Calculated properties

Compound; Symmetry; Method; Result
Lu2Ba3O5Cl2; I4/mmm; DFT-r2SCAN; volume per atom 19.6 Å^3/atom
Y9Cu; P4/mmm; DFT-r2SCAN; E_f 0.01 eV per atom